tetragonal strontium titanium trioxide, Pt on the Ti site, charge -1, spin 1/2, about C1 symmetry, nucleus: Pt with 6 O at 2.00 to 2.17 Å, part of the defect and with the most spin / HSE06 (remark: transition-metal guests' couplings missed their lab check; much of the isotropic part may be the PAW potential's error; some of the distortion may be the host's own; the orbital term is left out, and may be large) / isotropic hyperfine interaction a_iso with platinum-195 -163 MHz